Calculated properties

r2SCAN meta-GGA run on Y5AgAl4 (P4/mmm, tetragonal) finished: theoretical band gap = 0.00 eV
HSE06 hybrid DFT run on CsUO3Cl (P21/m, monoclinic) finished: theoretical band gap = 3.79 eV
HSE06 hybrid DFT run on C3H7ClN8 (P-1) finished: theoretical band gap = 5.25 eV
HSE06 hybrid DFT run on Rb3Ce2AcTe6 (C2/m) finished: theoretical band gap = 2.36 eV
r2SCAN meta-GGA run on Pa2NHSe2 (Ibam, orthorhombic) finished: theoretical band gap = 0.00 eV
r²SCAN+rVV10 run on C5H7NO3 (Fdd2, orthorhombic) finished: theoretical band gap = 3.98 eV
r2SCAN meta-GGA run on Mn2Rh3Sb (P-3m1, trigonal) finished: theoretical band gap = 0.00 eV
r2SCAN meta-GGA run on langbeinite-type Ba2Zr2Si3O12 finished: theoretical band gap = 5.08 eV
HSE06 hybrid DFT run on NaTc12Br25 (P-1, triclinic) finished: theoretical band gap = 1.75 eV
HSE06 hybrid DFT run on Na2NiSnF8 (Cmmm, orthorhombic) finished: theoretical band gap = 4.97 eV
HSE06 hybrid DFT run on CeDyN2 (R-3m, rhombohedral) (remark: 4f levels left out) finished: theoretical band gap = 0.00 eV
r2SCAN meta-GGA run on Li2PmYS4 (P2/m, monoclinic) (remark: 4f levels left out) finished: theoretical band gap = 2.22 eV
HSE06 hybrid DFT run on RbGa(HPO3)2 (P63mc, hexagonal) finished: theoretical band gap = 6.49 eV
HSE06 hybrid DFT run on MgRhIrO6 (P-31c, trigonal) finished: theoretical band gap = 0.00 eV
HSE06 hybrid DFT run on K2PbCoCl6 (P-1) finished: theoretical band gap = 3.70 eV
HSE06 hybrid DFT run on NaLi3Np2S6 (C2/m) finished: theoretical band gap = 2.10 eV
HSE06 hybrid DFT run on PbMgHgF6 (P-31c, trigonal) finished: theoretical band gap = 4.39 eV
HSE06 hybrid DFT run on C12H6O3 (C2/c, monoclinic) finished: theoretical band gap = 3.93 eV
r2SCAN meta-GGA run on TiTaNb14 (Cmmm, orthorhombic) finished: theoretical band gap = 0.00 eV
HSE06 hybrid DFT run on FrNaS (P4/nmm) finished: theoretical band gap = 3.03 eV
HSE06 hybrid DFT run on Sr3SbCl3 (Pm-3m) finished: theoretical band gap = 2.40 eV
HSE06 hybrid DFT run on LiLaGe (P-62m) finished: theoretical band gap = 0.00 eV
HSE06 hybrid DFT run on NiCoP2O7 (C2, monoclinic) finished: theoretical band gap = 4.90 eV
HSE06 hybrid DFT run on Cs2YbCuCl6 (Fm-3m, cubic) finished: theoretical band gap = 1.24 eV
r2SCAN meta-GGA run on Sc2TiNi2 (Immm, orthorhombic) finished: theoretical band gap = 0.00 eV
r2SCAN meta-GGA run on ordered BaIn0.5Al3.5 (P-4m2, tetragonal) finished: theoretical band gap = 0.00 eV
HSE06 hybrid DFT run on Ga2GeBr8 (C2/m, monoclinic) finished: theoretical band gap = 3.59 eV
r2SCAN meta-GGA run on Ba2Ag3Zn4Ga (P-4m2, tetragonal) finished: theoretical band gap = 0.00 eV
r2SCAN meta-GGA run on Ti10Nb4Ga (C2/m, monoclinic) finished: theoretical band gap = 0.00 eV
HSE06 hybrid DFT run on CsKLiBr3 (Cmcm, orthorhombic) finished: theoretical band gap = 5.64 eV
HSE06 hybrid DFT run on CsAlW2O8 (P-3m1, trigonal) finished: theoretical band gap = 6.30 eV
r²SCAN+rVV10 run on BaSnAs2 (I-42d, tetragonal) finished: theoretical band gap = 0.64 eV